Calculated properties

compound, space group, case, functional, remark, result
orthorhombic NbPtSi(001), Pnma, film 7.4 angstroms in thickness, PET-OMat-S (machine-learned potential), -, surface energy per unit area 2.2 J/m²
hexagonal Sc₃Pt₂Ga₃(10-10), P-62m, film 12.2 angstroms in thickness, PBEsol, -, electronic DOS in a window of about ±0.2 eV centered on the Fermi energy 0.552 states/eV per atom
orthorhombic CaGe₂O₅, -, -, LAK, doubtful: it includes the strain energy of another functional's geometry, ΔE_f -2.3 eV per atom
tetragonal Ca₂MgGa₃Al₄, P-4m2, "neutral Ca vacancy, supercell size: 30 atoms, reference: pure elements", MS0, doubtful: it includes the strain energy of another functional's geometry, formation energy 2.4 eV